{"compound": "WCrSi4", "space_group": "Cmmm", "system": "-0.8% biaxial strain in the (001) plane", "method": "r²SCAN", "computed Eg [eV]": 0.00}
{"compound": "LiAg3Pd2H4", "space_group": "Amm2", "method": "MS2", "density of states within about 0.2 eV of the Fermi energy [states/eV per atom]": 0.125}
{"compound": "HfTi3O8", "space_group": "Immm", "system": "+3.6% biaxial strain in the (001) plane, other dimensions held", "method": "GFN1-xTB (tight binding)", "remark": "doubtful", "me* [mₑ]": 1.57}
{"compound": "Hf2ZrSiS8", "space_group": "Pmm2, No. 25", "system": "at 4.5 GPa", "method": "GGA-PBEsol", "a [Å]": 4.831, "cell length b [Å]": 7.102, "cell length c [Å]": 6.836, "mass density [g/cc]": 5.188, "mean nearest-neighbor separation [Å]": 2.343, "mean distance between the silicon site and the 8 closest atoms [Å]": 2.637}